Calculated properties

formula & system & method & longest Mo–Br bond in the adsorbed species [angstrom] & Mo-O bond length of the adsorbed species [angstrom] \\
\hline
MoO2Br2 adsorbed on Br-precovered (7.4 nm⁻²) Si-terminated Mo3Si(110) & supercell area of 1.35 nm² & rev-vdW-DF2 & 2.41 & 1.69 \\